Calculated properties

a pair of neutral Tc and Ta atoms in vacuum (lowest electronic state found, spin-unrestricted) was studied in scalar-relativistic r²SCAN, where its expectation value of the S² operator with the atoms 0.8 Å apart equals 0.79, its expectation value of the S² operator with the atoms 0.9 Å apart equals 0.53, its expectation value of the S² operator with the atoms 1 Å apart equals 0.45, its expectation value of the S² operator with the atoms 1.1 Å apart equals 0.46, its expectation value of the S² operator with the atoms 1.2 Å apart equals 0.48 and its expectation value of the S² operator with the atoms 1.3 Å apart equals 0.44.

a pair of neutral Li and V atoms in vacuum (lowest electronic state found, spin-unrestricted) was studied in scalar-relativistic r²SCAN, where its expectation value of the S² operator with the atoms 0.7 Å apart equals 0.00, its expectation value of the S² operator with the atoms 0.8 Å apart equals 0.00, its expectation value of the S² operator with the atoms 0.9 Å apart equals 0.00, its expectation value of the S² operator with the atoms 1 Å apart equals 0.00, its expectation value of the S² operator with the atoms 1.1 Å apart equals 2.05 and its expectation value of the S² operator with the atoms 1.2 Å apart equals 6.09.

an isolated pair of neutral B and Ge atoms (lowest electronic state found, spin-unrestricted) was studied in scalar-relativistic r²SCAN, where its expectation value of the S² operator with the atoms 0.35 Å apart equals 0.75, its expectation value of the S² operator with the atoms 0.4 Å apart equals 0.75, its expectation value of the S² operator with the atoms 0.45 Å apart equals 0.75, its expectation value of the S² operator with the atoms 0.5 Å apart equals 0.76, its expectation value of the S² operator with the atoms 0.6 Å apart equals 0.76 and its expectation value of the S² operator with the atoms 0.7 Å apart equals 0.76.

a pair of neutral Li and Ba atoms in vacuum (lowest electronic state found, spin-unrestricted) was studied in scalar-relativistic r²SCAN, where its expectation value of the S² operator with the atoms 1.4 Å apart equals 3.76, its expectation value of the S² operator with the atoms 1.5 Å apart equals 3.76, its expectation value of the S² operator with the atoms 1.6 Å apart equals 3.75, its expectation value of the S² operator with the atoms 1.8 Å apart equals 3.75, its expectation value of the S² operator with the atoms 2 Å apart equals 3.75 and its expectation value of the S² operator with the atoms 2.2 Å apart equals 3.75.

Within scalar-relativistic r²SCAN, an isolated pair of neutral As and Y atoms (lowest electronic state found, spin-unrestricted) is found to have an expectation value of the S² operator with the atoms 1.3 Å apart of 2.00, an expectation value of the S² operator with the atoms 1.4 Å apart of 2.00, an expectation value of the S² operator with the atoms 1.5 Å apart of 2.00, an expectation value of the S² operator with the atoms 1.6 Å apart of 2.00, an expectation value of the S² operator with the atoms 1.8 Å apart of 2.01 and an expectation value of the S² operator with the atoms 2 Å apart of 0.00.

Within scalar-relativistic r²SCAN, a pair of neutral Ar and Tl atoms in vacuum (lowest electronic state found, spin-unrestricted) is found to have an expectation value of the S² operator with the atoms 1.3 Å apart of 0.76, an expectation value of the S² operator with the atoms 1.4 Å apart of 0.76, an expectation value of the S² operator with the atoms 1.5 Å apart of 0.76, an expectation value of the S² operator with the atoms 1.6 Å apart of 0.76, an expectation value of the S² operator with the atoms 1.8 Å apart of 0.76 and an expectation value of the S² operator with the atoms 2 Å apart of 0.75.

Within scalar-relativistic r²SCAN, a pair of neutral Ne and Cs atoms in vacuum (lowest electronic state found, spin-unrestricted) (remark: the basis may hold a barely bound electron too tightly) is found to have an expectation value of the S² operator with the atoms 0.35 Å apart of 0.75.

Within scalar-relativistic r²SCAN, a pair of neutral Cl and Sb atoms in vacuum (lowest electronic state found, spin-unrestricted) is found to have an expectation value of the S² operator with the atoms 2 Å apart of 2.01 and an expectation value of the S² operator with the atoms 2.2 Å apart of 2.01.

Within scalar-relativistic r²SCAN, a pair of neutral Fe and Pt atoms in vacuum (lowest electronic state found, spin-unrestricted) is found to have an expectation value of the S² operator with the atoms 0.3 Å apart of 0.00, an expectation value of the S² operator with the atoms 0.35 Å apart of 0.00, an expectation value of the S² operator with the atoms 0.4 Å apart of 0.00, an expectation value of the S² operator with the atoms 0.45 Å apart of 0.00, an expectation value of the S² operator with the atoms 0.5 Å apart of 2.01 and an expectation value of the S² operator with the atoms 0.6 Å apart of 2.62.

a pair of neutral Pd and Sn atoms in vacuum (lowest electronic state found, spin-unrestricted) was studied in scalar-relativistic r²SCAN, where its expectation value of the S² operator with the atoms 0.35 Å apart equals 6.03, its expectation value of the S² operator with the atoms 0.4 Å apart equals 6.02, its expectation value of the S² operator with the atoms 0.45 Å apart equals 2.01, its expectation value of the S² operator with the atoms 0.5 Å apart equals 12.01, its expectation value of the S² operator with the atoms 0.6 Å apart equals 1.02 and its expectation value of the S² operator with the atoms 0.7 Å apart equals 2.01.

Within scalar-relativistic r²SCAN, a pair of neutral V and Sb atoms in vacuum (lowest electronic state found, spin-unrestricted) is found to have an expectation value of the S² operator with the atoms 2 Å apart of 2.40, an expectation value of the S² operator with the atoms 2.2 Å apart of 2.85 and an expectation value of the S² operator with the atoms 2.4 Å apart of 3.27.

a pair of neutral V and Hg atoms in vacuum (lowest electronic state found, spin-unrestricted) was studied in scalar-relativistic r²SCAN, where its expectation value of the S² operator with the atoms 1.3 Å apart equals 8.76, its expectation value of the S² operator with the atoms 1.4 Å apart equals 8.76, its expectation value of the S² operator with the atoms 1.5 Å apart equals 8.76, its expectation value of the S² operator with the atoms 1.6 Å apart equals 8.76, its expectation value of the S² operator with the atoms 1.8 Å apart equals 8.76 and its expectation value of the S² operator with the atoms 2 Å apart equals 8.76.

a pair of neutral Ru and Lu atoms in vacuum (lowest electronic state found, spin-unrestricted) was studied in scalar-relativistic r²SCAN, where its expectation value of the S² operator with the atoms 0.8 Å apart equals 0.76, its expectation value of the S² operator with the atoms 0.9 Å apart equals 0.75, its expectation value of the S² operator with the atoms 1 Å apart equals 0.75, its expectation value of the S² operator with the atoms 1.1 Å apart equals 0.76, its expectation value of the S² operator with the atoms 1.2 Å apart equals 0.76 and its expectation value of the S² operator with the atoms 1.3 Å apart equals 0.76.

Within scalar-relativistic r²SCAN, an isolated pair of neutral Te and Ir atoms (lowest electronic state found, spin-unrestricted) is found to have an expectation value of the S² operator with the atoms 0.4 Å apart of 0.76, an expectation value of the S² operator with the atoms 0.45 Å apart of 0.75, an expectation value of the S² operator with the atoms 0.5 Å apart of 0.75, an expectation value of the S² operator with the atoms 0.6 Å apart of 1.45, an expectation value of the S² operator with the atoms 0.7 Å apart of 0.76 and an expectation value of the S² operator with the atoms 0.8 Å apart of 0.76.

a pair of neutral Zn and Lu atoms in vacuum (lowest electronic state found, spin-unrestricted) was studied in scalar-relativistic r²SCAN, where its expectation value of the S² operator with the atoms 0.35 Å apart equals 3.76, its expectation value of the S² operator with the atoms 0.4 Å apart equals 3.84, its expectation value of the S² operator with the atoms 0.45 Å apart equals 3.77, its expectation value of the S² operator with the atoms 0.5 Å apart equals 3.76, its expectation value of the S² operator with the atoms 0.6 Å apart equals 8.75 and its expectation value of the S² operator with the atoms 0.7 Å apart equals 8.75.

Within scalar-relativistic r²SCAN, a pair of neutral Ge and Y atoms in vacuum (lowest electronic state found, spin-unrestricted) is found to have an expectation value of the S² operator with the atoms 1.3 Å apart of 0.75, an expectation value of the S² operator with the atoms 1.4 Å apart of 0.75, an expectation value of the S² operator with the atoms 1.5 Å apart of 0.75, an expectation value of the S² operator with the atoms 1.6 Å apart of 0.75, an expectation value of the S² operator with the atoms 1.8 Å apart of 0.76 and an expectation value of the S² operator with the atoms 2 Å apart of 0.77.